r2SCAN on HSE06 geometries predicts that lanthanum at the aluminum position next to an oxygen-site vacancy in α-Al2O3 in R-3c (charge +1, spin 1/2, about C1 symmetry, nucleus: O with 4 Al at 1.92 to 2.00 Å, 4.25 Å from the atom with the most spin) has an eQV_zz/h at the ¹⁷O nucleus of 2.86 MHz and a net unpaired spin inside the atomic Voronoi polyhedron of 0.023 electrons.
r2SCAN on HSE06 geometries gives lutetium at the hafnium position next to titanium at the hafnium position in baddeleyite-type HfO2 (charge +2, spin 3/2, about C1 symmetry, nucleus: O with 2 Hf at 2.17 to 2.19 Å, 1 Ti at 2.21 Å and 2 O at 2.47 to 2.48 Å, 2.47 Å from the atom with the most spin) an eQV_zz/h at the ¹⁷O nucleus of -11.3 MHz and a net unpaired spin inside the atomic Voronoi polyhedron of 0.683 electrons.
r2SCAN on HSE06 geometries predicts that cobalt at the hafnium position in zircon-type HfSiO4 (charge 0, spin 5/2, about Cs symmetry, nucleus: O with 1 Si at 1.62 Å, 1 Co at 2.10 Å and 1 Hf at 2.10 Å, 2.1 Å from the atom with the most spin, mean of 2 alike) has an eQV_zz/h at the ¹⁷O nucleus of 3.44 MHz and a net unpaired spin inside the atomic Voronoi polyhedron of 0.156 electrons.
r2SCAN on HSE06 geometries predicts that yttrium at the titanium position next to a hydrogen interstitial defect in anatase TiO2 (charge +1, spin 1/2, about Cs symmetry, nucleus: O with 2 Ti at 2.13 Å and 1 Y at 2.34 Å, with the most spin) (remark: a lower, rearranged state exists) has an eQV_zz/h at the ¹⁷O nucleus of -13.7 MHz and a net unpaired spin inside the atomic Voronoi polyhedron of 0.843 electrons.